First-principles data

## Ca2PdZn4Si3 in P-4m2, Au substituting for Zn (site 3 of 3), 1 in 12
MS-B86bl results
density of states within about 0.4 eV of the Fermi level: 0.313 states/eV per atom

## InHfSe2 in R3m
DFT-PBEsol results
lattice constant a: 3.619 Å
lattice constant c: 25.36 Å